Computed values

Au2In2Sn (space group P3m1) by DFT (r2SCAN) → ρ_calc 10.06 g/cm3, ⟨dNN⟩ 2.822 angstrom, lattice parameter a 4.408 angstrom, lattice parameter c 7.280 angstrom, Sn-site bond length averaged over the 6 nearest neighbours 2.970 angstrom
Li8Hg (space group I4/mmm) by DFT (r2SCAN) → ρ_calc 2.551 g/cm3, lattice parameter a 8.784 angstrom, lattice parameter c 4.321 angstrom, Hg-site bond length averaged over the 12 nearest neighbours 2.900 angstrom
Pt2NbS6 (space group C2/m) by rVV10 → ρ_calc 6.031 g/cm3, ⟨dNN⟩ 2.443 angstrom, lattice parameter a 11.58 angstrom, b 3.572 angstrom, lattice parameter c 9.969 angstrom, β (conventional cell) 115.5 degrees
ScIn3S6 (space group R-3) by hybrid DFT (HSE06) → ρ_calc 4.424 g/cm3, ⟨dNN⟩ 2.555 angstrom, lattice parameter a 6.557 angstrom, lattice parameter c 35.19 angstrom
BeAg2GeSe4 (space group Ama2) by DFT (r2SCAN) → ρ_calc 5.425 g/cm3, ⟨dNN⟩ 2.343 angstrom, lattice parameter a 8.548 angstrom, b 8.230 angstrom, lattice parameter c 10.67 angstrom
BeCu2SiTeSe3 (space group Cm) by DFT-PBEsol → ρ_calc 5.321 g/cm3, ⟨dNN⟩ 2.323 angstrom
CoNiGa2 (space group P4mm) by DFT (r2SCAN) → ρ_calc 9.102 g/cm3, ⟨dNN⟩ 2.476 angstrom, lattice parameter a 2.794 angstrom, lattice parameter c 18.02 angstrom
MgIrRuMnC (space group Pmmm) by DFT (r2SCAN) (remark: not the ground state) → ρ_calc 9.695 g/cm3, ⟨dNN⟩ 2.176 angstrom, lattice parameter a 3.960 angstrom, b 4.078 angstrom, lattice parameter c 4.078 angstrom, Mn-site bond length averaged over the 2 nearest neighbours 1.980 angstrom